Q: What does r2SCAN+D3(BJ) give for Si$_2$HCl$_5$ (P2$_1$/c)?
A: The shortest Cl–neighbor distance in the first coordination shell is 2.037 Å and the distance from chlorine to the furthest atom in its first coordination sphere is 2.046 Å.